{"compound": "elementary step cyclo[C(CH3)(SiI2)CHCHCHCH]* → cyclo[C(CH3)(SiI)CHCHCHCH]* + I* on ZrSi2(021) with Si termination (lattice setting c < a < b)", "method": "rev-vdW-DF2", "remark": "the saddle has no imaginary mode on a rigid slab; the barrier may be too low, as DFT didn't follow the whole path", "length of the breaking Si-I bond in the transition state [Å]": 3.24, "Q_ads^TS (Bader, net) [e]": -1.64, "ZPE correction to the forward barrier [eV]": -0.03}
{"compound": "the reaction cyclo[C(CH2CH3)(SiI)CHCHCHCH]* → cyclo[C(CH2CH3)(Si)CHCHCHCH]* + I* on Ni/Si-terminated NiSi(010) (axes b < a < c)", "method": "rev-vdW-DF2", "remark": "the saddle has no imaginary mode on a rigid slab", "length of the breaking Si-I bond in the transition state [Å]": 2.86, "Q_ads^TS (Bader, net) [e]": -1.24, "ZPE correction to the forward barrier [eV]": -0.01}